| Crystal | Case | Functional | Remark | Result |
|---|---|---|---|---|
| amorphous SiO2 surface bearing 4.1 OH groups per nm² | reaction [C5H13O2Si]* + Ru(PhEt)(Et-chd) → [C5H13O2Si]Ru(PhEt)* + Et-chd (Ru(PhEt)(Et-chd) = (1-ethyl-1,4-cyclohexadiene)(ethylbenzene)ruthenium) at a full inhibitor layer of trimethoxy(propyl)silane (bound by Si(nPr)(OMe)3 + H* → SiC5H13O2* + CH4O; 2.8 per nm²), in-plane cell area 1.45 nm² | HSE06-D3(BJ)//r²SCAN+rVV10 | not checked against measurements; crowded by its periodic images; from a constrained structure, not a true saddle; one patch of a glass that a learned potential made; the constraint may raise the top; the slab has a lower form; the true top may be higher | activation barrier (from the adsorbed state) 3.00 eV |
| otherwise Cl-terminated Si(001)-(2×1) | reaction BH3(g) → BH2* + H* (dissociative adsorption) at the two atoms of one dimer (bare Si and bare Si), in-plane supercell area 2.36 nm² | RPBE//r²SCAN+rVV10 | r2SCAN+rVV10 missed its lab check on barriers; a higher saddle may lie on the way; the saddle covers only a later part of the step | activation barrier (from the start of the path) 0.04 eV; transition-state energy (relative to the separated reactants) -1.66 eV; reverse barrier 0.06 eV |